With HSE06@PBE, we obtain for In$_3$AlAs$_4$ in Cc, #9 a calculated energy band gap of 0.77 eV. With WC, we obtain for MoNi in P4/mmm, #123 ((001) in-plane biaxial strain of +1.6%) a calculated energy band gap of 0.00 eV.